amorphous SiO2 with one OH group to six Si (modelled as Si36O75H6), one CO molecule, at one cell's lowest site, centred 3.27 Å from the nearest atom of the undisturbed glass, closest contact C to O 3.13 Å, at rest | r2SCAN+rVV10 (remark: the glass is a bond-switching model) | Bader charge of the molecule: 0.00 e | bond length in the molecule: 1.136 Å | largest displacement of an atom of the glass: 0.05 Å | strain energy of the glass: 0.00 eV
amorphous Ga2O3, Ga atom (with a share of the trapped electrons; neighbours O at 1.92, 1.98, 2.00 and 2.05 Å; nearest metal Ga at 2.63 Å; 1.58 Å from the defect) at an O vacancy (charge 0; the missing O was bonded to 3 Ga; nearest metals Ga at 1.5 Å, Ga at 1.6 Å, Ga at 2.5 Å, Ga at 3.3 Å and Ga at 3.3 Å) | r2SCAN meta-GGA (remark: a learned potential made the glass) | gain of s electrons in the atom's sphere (relative to the same atom without the defect): 0.07
WSi$_{2}$ in I4/mmm, No. 139, vacancy-mediated migration of Cu, substituting for Si, as a complex with a vacant Si site | PBEsol on r2SCAN geometries (remark: not checked against measurements; may not be converged with the cell's size) | solute-vacancy binding energy (positive if they attract): -0.42 eV
splitting of surface-bound Si$_{3}$H$_{8}$ into surface-bound SiH$_{3}$SiH$_{2}$ and SiH$_{3}$ on the Si-terminated (210) face of TiSi (b shortest, a longest) | harmonic transition-state theory on r2SCAN+rVV10//rev-vdW-DF2 (remark: the same calculation in rev-vdW-DF2 missed its lab check on barriers; it probably has a faster way to split) | log10 of the backward rate constant in s⁻¹ (300 °C, per site at unit coverages): 5.3 | log10 of the reaction probability per collision from the gas (300 °C): 0.0
an extra Be atom in amorphous W2N, relaxed from the largest voids, mean over sites | r2SCAN meta-GGA (remark: a learned potential made the glass) | magnetic moment of Be (at the easiest hop's saddle): 0.0 μB | distance from Be to its nearest atom (at the easiest hop's saddle): 1.60 Å
RuCp2 adsorbed on bare Cu2O(111), molecular adsorbate, areal density 0.81 nm⁻² | rev-vdW-DF2//r2SCAN+rVV10 (remark: not checked against measurements) | adsorption energy (negative if bound): -0.92 eV
Ge(100)-(2×1), with one H on each dimer atom, band of the antisymmetric deformation of CH3 bonded to N (4 modes per cell) at the reacting site after the step Ge-H* + SiMe3(NMe2) → Ge-NMe2* + SiHMe3, 1.3 nm² cell | DFT (PBEsol) (remark: the product may have lower forms) | harmonic wavenumber (intensity-weighted mean): 1406 cm-1
wurtzite AlN with Lu on 33.3% of the cation sites, (0001) film at +2% biaxial strain, one quasi-random Al32Lu16N48 cell, single domain | DFT-LDA (remark: the same calculation in r2SCAN+rVV10 missed its lab check) | piezoelectric constant d33,f of a clamped film (along its normal): 16.07 pm/V
alpha-Al2O3 in R-3c, Pt on Al's site, charge -3, atom: O with 3 Al at 1.78 to 1.88 Å, 1 Pt at 1.96 Å and 1 O at 2.23 Å, 2.0 Å from the defect | PBEsol ΔSCF on r2SCAN geometries (remark: such values missed their lab check) | core-level O 1s binding-energy shift (relative to the perfect crystal): -1.54 eV
cleavage of the Si–C bond in Si(OH)$_{3}$-C(SiH$_{3}$)$_{3}$ (model cluster for SiC or SiCO) by aqueous F⁻, 1 M etchant, 3 more waters treated explicitly, associative channel | ωB97M-V/C-PCM//B3LYP-D4 (remark: this method missed its lab check) | Gibbs energy of the reactant complex relative to the separated reactants (25 °C): -3.4 kJ/mol | Gibbs energy of the first transition state relative to the separated reactants (Si-F forms, 25 °C): 40.0 kJ/mol | Gibbs energy of the intermediate relative to the separated reactants (adduct, 25 °C): 30.4 kJ/mol | Gibbs energy of the second transition state relative to the separated reactants (Si-C breaks and H transfer, 25 °C): 66.2 kJ/mol | Gibbs energy of the product complex relative to the separated reactants (25 °C): -44.7 kJ/mol
the Lu-rich antiphase boundary on (1 0 0) with displacement vector 1/2[1 -1 0] in L12 Al3Lu | r2SCAN meta-GGA | radius of the largest interstitial hole, to the nearest nucleus: 2.10 Å
ZnO (P63mc) at a doping level of 1.2×10²¹ cm⁻³ (2.78% substitution of Zn by Sc), periodic dopants in charge state q = 0, undoped lattice parameters from r2SCAN, w/o SOC | r2SCAN meta-GGA (remark: not checked against measurements) | number of free electrons per dopant: 1
ZnTe in F-43m, H migration by the interstitial mechanism, path: the lowest for long-range travel, charge +1 | HSE06 hybrid DFT (remark: not checked against measurements) | migration barrier: 0.54 eV
monoclinic HfO2 in P21/c, Al on Hf's site, charge -1, no free-carrier scattering, 1e20 defects/cm³, axes a < b < c | HSE06 (partly with r2SCAN force constants) + T-matrix and Boltzmann transport (remark: the same calculation in r2SCAN missed its lab check on dopants that give free carriers; the defect's scattering is probably a little low; the host's anharmonic force constants fit less well than usual) | lattice thermal conductivity at 300 K (along a): 11.4 W/(m K) | lattice thermal conductivity at 300 K (along b): 12.0 W/(m K) | lattice thermal conductivity at 300 K (perpendicular to a and b): 9.83 W/(m K)
hafnon (HfSiO$_{4}$), V$_\text{O}$ center, spin state with total moment 1 μB for defect charge -1 and 0 μB for defect charge -2 | HSE06 hybrid DFT (remark: one charge is never the lowest (negative U); the spin is unsure; a lower electronic state was found; such values missed their lab check) | relaxation energy (charge -1, from the geometry of charge -2): 1.04 eV | Huang Rhys factor (charge -1, from the geometry of charge -2): 35 | effective phonon energy (charge -1, along the -1/-2 configuration coordinate): 23 meV | relaxation energy (charge -2, from the geometry of charge -1): 1.03 eV | Huang Rhys factor (charge -2, from the geometry of charge -1): 32 | effective phonon energy (charge -2, along the -1/-2 configuration coordinate): 25 meV
Cu(111) with a single adatom, reaction Cu* + HCl(g) + pyridine(g) → CuCl(py)(g) + 0.5 H2(g) (py = pyridine) at the added Cu atom (originally bonded to 3 Cu), 1.37 nm² supercell | RPBE//r2SCAN+rVV10 (remark: not checked against measurements) | overall reaction energy per atom removed: -0.90 eV
isolated neutral Cs–Cs atom pair, lowest electronic state found, head-on collision, vs. center-of-mass energy | scalar-relativistic r2SCAN (remark: not checked against measurements) | distance of closest approach (at 1 eV): 3.005 Å | distance of closest approach (at 3 eV): 2.589 Å | distance of closest approach (at 10 eV): 2.169 Å | distance of closest approach (at 30 eV): 1.798 Å | distance of closest approach (at 100 eV): 1.392 Å | distance of closest approach (at 300 eV): 1.051 Å
the aqueous reaction HF + Ge(OH)3(SGeH3) → GeF(OH)3 + SH(GeH3), undissociated molecules at 1 mol/L in pure water, no explicit solvent | r2SCAN-D4/SMD//B3LYP-D4 (remark: checked against only a few measurements; the continuum hydrates HF too weakly) | Gibbs energy of reaction at 25 °C: -21.0 kJ/mol
protonolysis reaction Ga(C$_{2}$H$_{5}$)$_{3}$(g) + N$_{2}$H$_{4}$(g) → Ga(NH$_{2}$NH)(C$_{2}$H$_{5}$)$_{2}$(g) + C$_{2}$H$_{6}$(g) | ωB97X-D3(BJ) | Ga-C distance (reacting bond in the first reactant): 1.98 Å | Ga-C Mayer bond order (reacting bond in the first reactant): 1.01 | Hirshfeld charge on the Ga in the first reactant: 0.50 e | H-N distance (reacting bond in the second reactant): 1.02 Å | H-N Mayer bond order (reacting bond in the second reactant): 0.99
an N dangling bond (backed by two Si) near the interface of Si3N4 on Si(001), 0.0 Å into the Si from interface 2, total charge +1, reaction: N-H + H on an anion → bare N + H2 | r2SCAN meta-GGA (remark: one path at one site in one model; more than one step, with one saddle converged; only H's modes are counted, with one too many at the saddle; not checked against measurements) | zero-point correction to the forward barrier (with hydrogen): -0.197 eV | zero-point correction to the forward barrier (with deuterium): -0.140 eV | zero-point correction to the reverse barrier (with hydrogen): -0.049 eV | zero-point correction to the reverse barrier (with deuterium): -0.035 eV | zero-point correction to the reaction energy (with hydrogen): -0.148 eV | zero-point correction to the reaction energy (with deuterium): -0.105 eV
elementary step CHNC* + * → CH* + CN* on Ir(111) | optB88-vdW//rev-vdW-DF2 (remark: the same calculation in rev-vdW-DF2 missed its lab check) | activation barrier from the adsorbed reactant: 0.82 eV
wurtzite AlN in P63mc, Cr on Al's site, in its lowest form at each charge | DD-r2SCAN (remark: not checked against measurements) | lowest principal value of the elastic dipole (positive if it expands the crystal) (charge -1, Fermi level at the valence band top): -0.1 eV | middle principal value of the elastic dipole (positive if it expands the crystal) (charge -1, Fermi level at the valence band top): 13.8 eV | highest principal value of the elastic dipole (positive if it expands the crystal) (charge -1, Fermi level at the valence band top): 13.8 eV
amorphous WO3 with 4.1 OH per nm² (a model of tungsten's native oxide), reaction O-H* + Ru(EtCp)(NC4H4) → O-Ru(NC4H4)* + EtCpH (Ru(EtCp)(NC4H4) = (ethylcyclopentadienyl)(pyrrolyl)ruthenium), 1.46 nm² cell | rev-vdW-DF2//r2SCAN+rVV10 (remark: not checked against measurements; one patch of a glass that a learned potential made) | reaction energy (from the separated reactants to the adsorbed products): -0.16 eV | reaction energy (from the separated reactants to the separated products): 1.14 eV | desorption energy of the gaseous product: 1.30 eV
gaseous InHFCl⁺, doublet, cation of: chlorofluorohydridoindium | ωB97X-D3(BJ) | harmonic wavenumber (mode 1 of 6 in ascending order): 66 cm-1 | harmonic wavenumber (mode 2 of 6 in ascending order): 179 cm-1 | harmonic wavenumber (mode 3 of 6 in ascending order): 443 cm-1 | harmonic wavenumber (mode 4 of 6 in ascending order): 450 cm-1 | harmonic wavenumber (mode 5 of 6 in ascending order): 686 cm-1 | harmonic wavenumber (mode 6 of 6 in ascending order): 2079 cm-1